## K3EuP2O8 [P21/m, monoclinic]
r²SCAN results
shortest P–O bond length: 1.52 angstrom
shortest Eu–O bond length: 2.31 angstrom
shortest K–O bond length: 2.61 angstrom

## Fe2ScB6 [Immm, orthorhombic]
r²SCAN results
closest B–B contact distance: 1.69 angstrom
shortest Fe–B bond length: 2.01 angstrom
shortest Sc–B bond length: 2.61 angstrom